## La2AgSi (space group P21/m, monoclinic), (010) surface plane, t_film = 4.4 Å
HSE06 hybrid DFT results
remark: doubtful: it includes the strain energy of another functional's geometry
surface energy: 0.81 J m-2

## Pt7Ni5 (space group P2/m, monoclinic)
r2SCAN meta-GGA results
mean density of states in a window of roughly ±0.4 eV centred on EF: 1.024 states/eV per atom
spin polarisation of the electronic states near the Fermi level: -48.53 %
largest local magnetic moment (spin contribution): 1.001 μB

## Sc4ZrCu (space group P4/mmm), neutral Sc-on-Cu antisite, 24-atom cell
BLYP results
mean density of states in a window of roughly ±0.4 eV centred on EF: 1.556 states/eV per atom

## LiNbO3-type ZnTiO3 (space group R3c), C substituting for Zn, 1 in 8
PBEsol+DMFT results
maximum long-time d-shell magnetic moment in the paramagnetic phase: 0.565 μB
largest instantaneous d-shell moment m_inst: 1.283 μB

## MgMnAu14 (space group P4/mmm, tetragonal), point defect V_Au× (site 2 of 5), supercell of 32 atoms
r2SCAN meta-GGA results
average outward relaxation of the first-neighbor shell around the defect: -0.058 Å
max. displacement of host atoms: 0.062 Å

## Ru4FeGa5 (space group P4/mmm, tetragonal)
MACE-MPA-0 (machine-learned potential) results
elastic constant C44: 78.27 GPa
Poisson's ratio νH in the Hill approximation: 0.295
longitudinal sound velocity vl (polycrystalline): 5.111 km s⁻¹
S-wave velocity of the polycrystalline material: 2.754 km s⁻¹
Debye temperature ΘD from the average sound velocity: 381.0 K

## Sc2Mn3Al (space group R-3m, rhombohedral)
AM05 results
calculated E_gap: 0.00 eV

## MgLaYAl, (110) surface slab, ca. 8 Å thick
DFT (PBEsol) results
work function φ: 3.53 eV

## Ta2Si (space group I4/mcm, tetragonal), point defect Li_Si, sublattice concentration 1/8
DFT (PBEsol) results
mean density of states in a window of roughly ±0.4 eV centred on EF: 0.604 states/eV per atom

## VWAsP (space group Pmn21, orthorhombic), (100) surface plane, t_film = 9.8 Å
r2SCAN meta-GGA results
mean distance to the closest neighbouring atom: 2.380 Å
film thickness (nucleus to nucleus): 8.720 Å
shortest interatomic contact: 2.305 Å

## Sc6IrSe2 (space group P-62m)
BEEF-vdW results
atomic volume: 20.4 Å^3/atom

## V8Mo (space group I4/mmm, tetragonal), (100) surface plane, t_film = 13.4 Å
r2SCAN meta-GGA results
surface energy: 2.71 J m-2

## Hg2Zn3Te5 (space group R3m, rhombohedral), (11-20) surface plane, t_film = 8.8 Å
DFT-LDA results
electron affinity χ: 4.01 eV

## BaZrP2 (space group R-3m, rhombohedral), (11-20) surface plane, t_film = 7.8 Å
HSE12s results
remark: doubtful: this k-mesh is coarse for a metal
electron affinity χ: 2.84 eV

## LiScTiRuO6 (space group P21, monoclinic)
SevenNet-l3i5 (machine-learned potential) results
remark: doubtful: the cell and its end members may not have kept one structure
ΔE_mix vs. Pmc21 LiScTi2O6 and Pmc21 LiScRu2O6: 25.61 meV/atom

## LiNbO3-type ZnSnO3 (space group R3c), Ni substituting for Sn, 1 in 8
r2SCAN meta-GGA results
lattice parameter a: 5.244 Å
unit cell dimension c: 13.93 Å
doped-site bond distance d_avg, averaged over the 6 nearest neighbours: 1.938 Å
volume change per atom: -2.180 %

## InGaSeTe (space group P3m1, trigonal), 2D form, 1L
HSE06+D3 results
calculated smallest direct gap: 1.235 eV

## MgNiO3 (space group R-3)
r2SCAN meta-GGA results
remark: doubtful
effective mass of electrons: 4.14 m_e

## SbVS4 (space group P2/m, monoclinic), 2D form, 1L
rev-vdW-DF2 results
remark: doubtful
mean density of states in a window of roughly ±0.2 eV centred on EF: 0.343 states/eV per atom

## Ir2Te3 (space group Pbcn, orthorhombic)
DFT (PBEsol) results
mass density: 11.44 g/cm3
mean distance to the closest neighbouring atom: 2.626 Å
lattice parameter a: 9.550 Å
lattice parameter b: 6.794 Å
unit cell dimension c: 6.868 Å
mean nearest-neighbour (NN) distance of tellurium for a coordination number of 4: 2.670 Å

## Li2PbGeCl6 (space group R3, rhombohedral), point defect Ni_Li (site 1 of 2), sublattice concentration 1/6
DFT (PBEsol) results
total magnetic moment per cell: 1 μB
largest local magnetic moment (spin contribution): 0.922 μB

## Pd7ZnAs2Te2 (space group I4/mmm, tetragonal), point defect V_Pd× (10-fold site), 24-atom supercell, elemental reference states
vdW-DF-C09 results
remark: doubtful: it includes the strain energy of another functional's geometry
defect formation enthalpy ΔHf: 1.70 eV

## SrRhPdP2 (space group I-4m2, tetragonal)
r2SCAN+rVV10 results
atomic volume: 16.9 Å^3/atom

## Ag3AuS2 (space group Ibam, orthorhombic), (010) surface plane, t_film = 19.0 Å
HSE12+SOC results
electron affinity χ: 3.16 eV

## CdZn2S2Se (space group P63mc), neutral Se vacancy, 48-atom cell
DFT (PBEsol) results
calculated largest spacing between adjacent energy levels near the Fermi level: 1.351 eV
calculated HOMO-LUMO gap: 1.351 eV

## Nb2V2CN3 (space group P3m1, trigonal), (11-20) surface plane, t_film = 5.8 Å
DFT (PBEsol) results
surface energy: 2.95 J m-2

## Zr4TiZn5 (space group P4/mmm, tetragonal), (110) surface plane, t_film = 4.6 Å
HSE06 hybrid DFT results
calculated E_gap: 0.00 eV

## RuRhAlSi (space group F-43m, cubic), (110) surface plane, t_film = 6.2 Å
r2SCAN meta-GGA results
work function φ: 4.84 eV

## HfV5Nb2Co4 (space group I4/mmm, tetragonal)
DFT (PBEsol) results
magnetic moment: 0.44 μB/atom

## ZrPtIn5 (space group P4/mmm), neutral In interstitial, 28-atom cell, from the pure elements
r2SCAN+SOC results
remark: doubtful: it includes the strain energy of another functional's geometry
defect formation enthalpy ΔHf: 2.43 eV

## PtAgBi2 (space group P-3m1, trigonal), (10-10) surface plane, t_film = 3.8 Å
optB88-vdW results
remark: doubtful: it includes the strain energy of another functional's geometry
surface energy: 0.55 J m-2

## K2SrCr2O8 (space group R-3m, rhombohedral)
r2SCAN meta-GGA results
ΔEf: -2.35 eV/atom